Calculated properties

## Ta-terminated Ta2N(0001) (ε-Fe2N type)–Pb(111) interface
r²SCAN+rVV10 results
work of separation (WoS): 2.52 J/m²
work of adhesion W_ad (at most 2γ_metal): 0.93 J/m²
Young's contact angle: 0 degrees
interface spacing: 2.45 Å

## Al0.8Zr0.2O1.6 on top of 4H-SiC
dielectric-dependent PBE0 results
remark: a learned potential made the glass
calculated gate dielectric bandgap: 6.920 eV